| compound | space group | case | method | remark | result |
|---|---|---|---|---|---|
| orthorhombic YPtGe | Pnma | c > a > b | DFT-r2SCAN | - | lattice constant a 7.040 Å; lattice constant b 4.352 Å; lattice constant c 7.586 Å |
| cubic In3AlAs4 | P-43m | ruthenium interstitial, ordered alloy, elemental reference states for all atomic chemical potentials | r²SCAN+rVV10 with HSE06 band edges | a lower state may be missing; not checked against measurements | formation energy with Fermi level in mid gap 2.77 eV; most stable charge with Fermi level in mid gap 1 e |
| silicon-rich amorphous SiN:H containing 13 at.% hydrogen (modeled as Si52N56H16) | - | reaction Si-N + NH3 → Si-NH2 + H-N of one molecule with one Si-N bond, for one representative 1.75 Å Si–N bond, attacked Si coordinated by 4 N, leaving N by 3 Si, at 118° and 127° to the breaking bond | r²SCAN+rVV10 | the glass is a bond-switching model | zero-point correction to the energy of the molecule beside the bond before it reacts (relative to the free gas and the empty glass) 0.07 eV |
| bare (110)-oriented molybdenum surface | - | surface Mo atom (bonded to 10 Mo, and to 3 C of the adsorbate; 0.2 Å above the adsorbate-free surface's top heavy atom) beside intact adsorbed hexafluorobutadiene, adsorbate coverage of 0.89 per nm² | r²SCAN+rVV10 | at best metastable, as a reacted form is lower | shortest bond length Mo-Mo 2.73 Å; longest bond length Mo-Mo 3.20 Å; shortest bond length Mo-C (to the adsorbate) 2.16 Å; longest bond length Mo-C (to the adsorbate) 2.33 Å |
| In-doped wurtzite GaN with In on 8.33% of cation sites | - | (0001) film, equibiaxial strain 0%, one SQS realization (Ga44In4N48), single polarization domain | DFT-r2SCAN | not checked against measurements | piezoelectric constant e33 0.78 C/m²; piezoelectric constant e31 -0.43 C/m²; piezoelectric constant e15 -0.30 C/m²; piezoelectric constant e31,f of a clamped film -0.62 C/m² |
| H interstitial near the amorphous SiO2/amorphous InGaZnO4 interface | - | 0.6 Å from interface 2 in a-InGaZnO4, bonded to 1 O for q = +1 and to 1 O for q = -1 | HISS | one site in one model; shallow levels aren't counted; its depth differs with its charge | stable charge across the gap of amorphous InGaZnO4 1 e |
| H/Si(100)-(2×1) at 1 ML coverage (one H on each dimerized Si) | - | band of the bend of CH bonded to two C and Hf (mixed with the rock of CH3 bonded to N; the 3rd highest in wavenumber of 6 such; 2 modes per cell) at the reacting site after the step Si-H* + HfCp(NMe2)3 → Si-Hf(C5H5)(NMe2)2* + HNMe2, A_cell = 1.2 nm² | r²SCAN+rVV10 | not checked against measurements; this method's intensities are noisy on Si and Ge, and weak ones by twofold or more; the product may have lower forms | infrared intensity (per cell, field normal to the surface) 0.2 km/mol |
| S-substituted monoclinic HfO2(-111) (1.5 O/nm² replaced, initially bare surface) | - | A = 1.31 nm² per surface cell | r²SCAN+rVV10 | - | shift of the vacuum level from the unmodified surface (against the potential deep in the slab) 0.48 eV |
| hexagonal tantalum nitride (TaN) | P-6m2 | randomly distributed substitutional C on N sites, concentration 6% on the nitrogen sublattice, 2.9 per 100 sites overall | DFT-PBEsol | - | shortest distance from C to the nearest C 4.11 Å; shortest distance from C to the nearest N 2.87 Å; shortest distance from C to the nearest Ta 2.21 Å; shortest distance from N to the nearest N 2.85 Å; shortest distance from N to the nearest Ta 2.20 Å; shortest distance from Ta to the nearest Ta 2.86 Å |
| hexagonal gallium nitride (GaN) | P63mc | Ge_N at the (0001) extrinsic stacking fault, net charge -1 e | DFT-r2SCAN | not checked against measurements | segregation energy (on the site nearest the fault plane, negative if bound, from the side of the polar fault on which the guest's energy is lower) -0.018 eV; segregation energy (on the lowest site near the fault, negative if bound, from the side of the polar fault on which the guest's energy is lower) -0.049 eV |
| the gas-phase reaction Mo(CO)6 → Mo(CO)5 + CO | - | - | rev-vdW-DF2//PBE0-D3(BJ) | the same calculation in ωB97M-V missed its lab check | reaction enthalpy at 298 K 167.5 kJ/mol |
| freestanding ZrO2 membrane with (001) faces and 6 cation layers, derived from the polar oIII polymorph (Pca2_1) | - | polar axis: c, cell area: 27 Å², NH3 uptake: 1 per face per cell, face labels: as-cut polarization | one-shot HSE06 on r²SCAN+rVV10 orbitals and geometries | not checked against measurements | energy of the crystal that it was cut from relative to the bulk monoclinic (P21/c) phase 62.4 meV per cation |
| bimolecular gas-phase abstraction step SiCl3 + WF6 → SiCl3F + WF5 | - | - | PBE0-D3(BJ)//ωB97X-D3(BJ) | the same calculation in ωB97M-V missed its lab check on activation energies; strong spin-orbit coupling is left out | activation enthalpy at 298 K (from separated reactants, doublet path) 3.0 kJ/mol |
| second transition state in the aqueous cleavage of the Si-F bond of Si(OH)2F-F by acid hydrolysis with H3O⁺ | - | 3 further explicit waters, etchant at 1 mol/L, associative path; at this point: 2 H transfers | ωB97M-V/SMD//B3LYP-D4 | - | Si-F Wiberg bond order (bond to the leaving group) 0.44; intrinsic atomic orbital charge on the central Si 1.98 e; intrinsic atomic orbital charge on the leaving F -0.59 e |
| amorphous phase of In-Ga-Zn-O with 1:1:2 cation stoichiometry | - | O atom (of those within 4 Å) whose 1s level changes most at an O vacancy holding one H (charge +1) | HSE06 on r²SCAN geometries | such values missed their lab check; a learned potential made the glass; some sites include a lasting rearrangement of the glass | size of the quadrupole coupling C_Q of ¹⁷O (mean over 17 sites) 3.81 MHz; size of the quadrupole coupling C_Q of ¹⁷O (lowest of 17 sites) 1.79 MHz; size of the quadrupole coupling C_Q of ¹⁷O (highest of 17 sites) 6.17 MHz; scatter (1σ) of the size of the quadrupole coupling C_Q of ¹⁷O (over 17 sites) 1.41 MHz |
| clean GaSb(110) surface | - | reaction Al (adatom) + Ga (top layer) → Al (top layer) + Ga (adatom) (an adatom's exchange into the top layer), lateral cell area of 1.58 nm² | r²SCAN+rVV10 | its electronic state is in doubt | zero-point correction to the activation barrier -0.01 eV |
| W incorporated at one Si lattice site in the surface plane of CoSi(100) with mixed Co–Si termination | - | - | BEEF-vdW on rescaled rev-vdW-DF2 geometries | the same calculation in rev-vdW-DF2 missed its lab check on pure metals | segregation energy (from the like site 4.4 Å deep, negative if this site is favored) 0.15 eV |
| TaN(001)/a-Al2O3/TaN(001) stack with 4.8 extra O atoms per nm² | - | Ta atom (bonded to 5 N at 2.04 to 2.31 Å; 2.0 Å from the defect's centre; in the electrode's outer plane) at an O vacancy (2.0 Å into the amorphous Al2O3 from the electrode's outer plane) in a stack | LAK ΔSCF on r²SCAN geometries | atoms' shifts narrowly missed their lab check; one small model of the interface; the stack has a lower, rebuilt form; a lower structure may be missing | difference of the Ta 4f binding energy from that of gaseous TaF5 (the solid's counted from the Fermi level, and the gas's from the vacuum level) -11.64 eV; core-level Ta 4f binding-energy shift (relative to the mean line inside the electrode without the defect) 0.01 eV |
| Ru (0001), bare | - | reaction Ta(NMe2)5 → C10H29N5Ta* + H* (by C-H scission; Ta(NMe2)5 = pentakis(dimethylamido)tantalum) at a full inhibitor layer of bis(dimethylamino)dimethylsilane (bound by SiMe2(NMe2)2 → SiC6H17N2* + ½ H2; 1.9 per nm²), slab cell with a surface area of 1.57 nm² | optB88-vdW//r²SCAN+rVV10 | not checked against measurements; an unconfirmed saddle; the inhibitors move aside, over an unknown barrier | transition-state energy (relative to the separated reactants) 0.78 eV; activation barrier (from the adsorbed state) 1.70 eV; shift of the transition-state energy by the inhibitor (inhibited less uninhibited surface, each at its best site) 2.09 eV |
| cubic purple plague (AuAl2) | Fm-3m | off-stoichiometric, +0.2 at.% Au | PBEsol + transition-state theory with r²SCAN vibrations | the same calculation in r2SCAN missed its lab check on diffusion in compounds; a lower path may exist | Arrhenius activation energy at 300 °C of the net-transport (not tracer) diffusivity of Au 1.72 eV; log10 of the net-transport (not tracer) diffusivity of Au in cm²/s at 100 °C -26.7; log10 of the net-transport (not tracer) diffusivity of Au in cm²/s at 300 °C -18.5; log10 of the net-transport (not tracer) diffusivity of Au in cm²/s at 400 °C -16.3 |
| TiO2 (anatase, 8 f.u.) with Mg on 1 of the Ti sites and F on 2 of the O sites | - | most stable configuration found, cell and ions fully relaxed, Cm symmetry | r²SCAN+rVV10 | not checked against measurements | mean bond length of Ti 1.934 Å; shortest bond of Ti 1.787 Å; effective coordination number of Ti 5.7; largest displacement of Ti from its ideal site 0.16 Å; mean bond length of Mg 2.005 Å; shortest bond of Mg 1.920 Å |
| [InF(H2O)5]2+ cation in aqueous media | - | singlet state, octahedral geometry | B3LYP-D4/C-PCM with no outer waters | - | O-H bond length of the most positive H 0.974 Å; zero-point energy 327.0 kJ/mol; coordination number of In 6 |
| HfZrO4 | Pc | vacancy of Zr, net spin 0 μB at charge 0 and 1 μB at charge -1 | DFT-HSE06 | the same atoms are lower as another defect; a lower electronic state was found; one vibration describes it poorly; from an extrapolated curve; such values missed their lab check | Huang Rhys factor (charge -1, from the geometry of charge 0) 130 |
| reaction AlH2(CH3CH(CH3)O)* → AlH(CH3CH(CH3)O)* + H* on Al-terminated γ-TiAl(110) | - | - | rev-vdW-DF2 | the saddle has no imaginary mode on a rigid slab | Al-H distance in the transition state (breaking bond) 1.91 Å; net Bader charge on the adsorbate in the transition state -1.06 e; zero-point correction to the forward barrier -0.05 eV |
| O vacancy occupied by a single H atom in amorphous In-Ga-Zn-O (In:Ga:Zn = 3:2:1) | - | total charge +1, r(H–In)₁ = 1.93 Å, r(H–In)₂ = 1.97 Å, r(H···O) = 2.66 Å to the nearest O | DFT-r2SCAN | a learned potential made the glass; this method's wavenumbers just missed their lab check | highest harmonic wavenumber of H 1204 cm-1; Bader charge of H -0.46 e |
| cubic yttrium oxide | - | sodium on the yttrium site, Wyckoff site 8a, coordination number 6 with O ligands, mean distance 2.28 Å, optimal growth conditions for this dopant, elemental-referenced chemical potentials -1.98 eV (Na) and -8.04 eV (Y) | r²SCAN with HSE06 band edges | not checked against measurements | formation energy with Fermi level at valence band top (charge +1) 3.15 eV; formation energy with Fermi level at valence band top (charge -2) 6.05 eV; formation energy with Fermi level in mid gap 0.40 eV |
| V_O + 2 H near the a-Al2O3/a-InGaZnO4 interface | - | 5.1 Å into the a-Al2O3 from interface 2 | DFT-r2SCAN | one site in one model; one charge is only metastable; the passivant doesn't stay bonded at the defect; includes a wider rearrangement of the stack; an unsure charge correction; the same calculation in HSE06 missed its lab check | transition level above valence band of amorphous InGaZnO4 (+4/+2) 1.89 eV |
| NiSi2 (fluorite, C1), Σ11 (113)[1-10] symmetric tilt GB, C on Si site | - | area per solute atom of 0.72 nm² | RPBE | not checked against measurements | Rice-Wang change in the work of separation per solute atom (negative if embrittling) (solute at its most stable site on either fracture surface) 0.61 eV |
| amorphous SiO2 with 4.1 Si-CH3 per nm² | - | C atom (in a molecule with no bond to the surface; bonded to H and 2 N) of intact adsorbed imidazole, coverage 0.69 per nm² | r²SCAN on r²SCAN+rVV10 geometries | one small patch, and a learned potential made the glass | Bader charge of C (ground state) 1.10 e; Bader charge of C (with the core hole, counting its charge) -0.22 e; adsorbate's gain of Bader electrons with the core hole (which overstates the charge transfer) 0.08 |
| bare (111)-oriented rhodium surface | - | N atom (bonded to 2 C and Si, and to Rh of the surface; one of 2 alike) of intact adsorbed SiMe2(NMe2)2, adsorbate coverage of 1.01 per nm² | PBEsol ΔSCF on r²SCAN+rVV10 geometries | its lab check passed, but had no case like this | core-level N 1s binding energy (from the Fermi level, calibrated to one measured line) 399.69 eV |
| CoSi2(111) without adsorbates, its outer trilayer consisting of one Co plane between two Si planes | - | surface Co atom (bonded to 2 H and 7 Si; 0.3 Å below the adsorbate-free surface's top heavy atom) beside reacted H2 (split into 2 × H (on Co and Si)), adsorbate coverage of 0.91 per nm² | r²SCAN on r²SCAN+rVV10 geometries | other products may be lower | Bader charge of Co (ground state) -0.63 e; Bader charge of Co (with the core hole, counting its charge) -0.45 e |
| CH3NH(ads) → CH2NH(ads) + H(ads) on C54-TiSi2(131) (Si/Ti termination, a < b < c) | - | - | RPBE//rev-vdW-DF2 | not checked against measurements | reaction energy (each species adsorbed separately) 0.36 eV |